At the r2SCAN+U level, tetragonal CuFeTeO6 (P4_2nm, #102) shows a net magnetic moment of 0.33 μB per atom. According to r2SCAN+rVV10, orthorhombic SrTbAuTe3 (Cmcm, #63) (remark: 4f levels left out) has a calculated band gap of 0.87 eV. According to r2SCAN+rVV10, triclinic C8H14F3PS (P-1, #2) has a calculated least direct gap of 4.41 eV. At the r2SCAN+rVV10 level, trigonal CsTlRuCl6 (P312, #149) shows a distance to the next valence band of 0.01 eV. According to DFT (r2SCAN), orthorhombic Ga3Al13 (Amm2, #38) has an elastic constant (C44) of 23.3 GPa, an elastic constant (C55) of 36.5 GPa and an elastic constant (C66) of 34.6 GPa. According to DFT (r2SCAN), hexagonal SrCa2Ag6 (P6/mmm, #191) has an interband ε2 (0.5 eV) of 35, an interband ε2 (0.75 eV) of 8.6, an interband ε2 (1 eV) of 7.3, an interband ε2 (1.25 eV) of 21, an interband ε2 (1.5 eV) of 17 and an interband ε2 (2 eV) of 10. At the r2SCAN+rVV10 level, monoclinic AgSeO3 (C2/m, #12) (remark: elastically unstable) shows an elastic constant (C11) of 26.8 GPa, an elastic constant (C12) of 23.8 GPa, an elastic constant (C13) of 23.2 GPa, an elastic constant (C22) of 84.5 GPa, an elastic constant (C23) of 16.0 GPa and an elastic constant (C33) of 38.9 GPa. At the DFT (r2SCAN) level, hexagonal La2Mg3Zn3Ge3 (P-62m, #189) shows a shear modulus of 59.9 GPa, a Young's modulus of 141 GPa, a Poisson ratio of 0.17, a density of 5.57 g/cm³, a hydrostatic bulk modulus of 71.7 GPa and a universal anisotropy index of 0.02. According to r2SCAN+U, cubic Sr2TaMoO6 (Fm-3m, #225) has a gap slope with pressure of -30.3 meV/GPa, a calculated gap slope with log volume of 5.31 eV, a calculated least direct gap slope with log volume of 4.30 eV, a log moment slope with log volume of 0.30 and a hydrostatic bulk modulus of 175 GPa. At the DFT (r2SCAN) level, Zr6AuBi (I4/mmm) shows an electrons per atom (filled shells, Zr 4d) of 3.1, a band centre from the Fermi level (filled shells, Zr 4d) of -1.27 eV, an electrons per atom (filled shells, Au 5d) of 9.5, a band centre from the Fermi level (filled shells, Au 5d) of -4.86 eV, an electrons per atom (filled shells, Bi 6s) of 1.6 and a band centre from the Fermi level (filled shells, Bi 6s) of -11.68 eV. At the r2SCAN shifted to the HSE06 gap level, triclinic PdP3O9 (P-1, #2) shows a refractive index at 589 nm (at 3° from b) of 1.71, a refractive index at 589 nm (at 26° from a) of 1.79 and a refractive index at 589 nm (at 25° from c) of 1.83. According to DFT (r2SCAN), orthorhombic HfPd2Ga2 (Pmmn, #59) has an interband ε2 (3 eV) of 12 and an interband ε2 (5 eV) of 11. At the DFT (r2SCAN) level, monoclinic Ba20Ru11IrO48 (Pm, #6) shows an electrons per atom (filled shells, Ba 5p) of 5.9, a band centre from the valence band top (filled shells, Ba 5p) of -12.28 eV, an electrons per atom (filled shells, Ru 4d) of 5.7, a band centre from the valence band top (filled shells, Ru 4d) of -4.71 eV, an electrons per atom (filled shells, Ir 5d) of 6.7 and a band centre from the valence band top (filled shells, Ir 5d) of -3.98 eV. At the r2SCAN+rVV10 level, monoclinic C10H18N2NiO8 (P2_1/c, #14) shows a formation energy of -0.52 eV per atom. According to DFT (r2SCAN), Mg2Ni3Si (R-3m) has a shear modulus of 82.9 GPa, a Young's modulus of 208 GPa, a Poisson ratio of 0.25, a density of 5.41 g/cm³, a hydrostatic bulk modulus of 140 GPa and a universal anisotropy index of 0.20. According to r2SCAN+U, Mn2Ti3Sb(PO4)6 (R3) has a mean Bader charge (Mn) of 1.63 e, a mean Bader charge (Ti) of 2.39 e, a mean Bader charge (Sb) of 2.15 e, a mean Bader charge (P) of 3.90 e and a mean Bader charge (O) of -1.50 e. At the r2SCAN+U level, triclinic Cu2MnO5 (P-1, #2) shows a bulk over shear modulus of 2.34, a longitudinal sound speed of 5.32 km/s, a transverse sound speed of 2.78 km/s, a mean sound speed of 3.11 km/s, a Debye temperature of 400 K and a minimum lattice thermal conductivity of 1.1 W/(m K). At the r2SCAN+rVV10 level, monoclinic BS2F3 (C2/c, #15) shows an electron density of states mass of 4.8 m_e, an effective density of conduction states at 300 K of 2.6e+20 per cm³, a distance to the next conduction band of 0.00 eV, a hole mass of 1.4 m_e, a hole density of states mass of 3.8 m_e and an effective density of valence states at 300 K of 1.9e+20 per cm³. At the DFT (r2SCAN) level, hexagonal BaMg2 (P6_3/mmc, #194) shows a shear modulus of 13.5 GPa, a Young's modulus of 33.7 GPa, a Poisson ratio of 0.25, a density of 3.03 g/cm³, a hydrostatic bulk modulus of 22.6 GPa and a universal anisotropy index of 0.17. According to DFT (r2SCAN), tetragonal SrCoN (P4_2/mmc, #131) has a nearest neighbours (Co–N) of 1.81 Å and a nearest neighbours (Sr–N) of 2.65 Å. At the r2SCAN+U level, rhombohedral Ba3Fe(BO3)3 (R-3, #148) shows a bulk modulus of 92 GPa. According to r2SCAN+U+rVV10, trigonal TiCl3 (P3_1, #144) has a mean Bader charge (Ti) of 1.92 e and a mean Bader charge (Cl) of -0.64 e. According to DFT (r2SCAN), tetragonal Ca2Ni3PtSn4 (P-4m2, #115) has a unscreened plasma energy of free electrons of 4.73 eV, a least unscreened plasma energy over polarisations of 3.54 eV, a lowest plasmon of 13.89 eV, a plasmonic quality −ε1/ε2 at 633 nm of 0.64, a sunlight absorbed by an opaque piece of 37 % and a daylight through a 10 nm film of 40 %. According to r2SCAN+rVV10, C17H18BrO2P (P-1) has an electrons per atom (filled shells, O 2p) of 4.9, a band centre from the valence band top (filled shells, O 2p) of -2.50 eV, an electrons per atom (filled shells, Br 4p) of 5.0 and a band centre from the valence band top (filled shells, Br 4p) of -1.96 eV.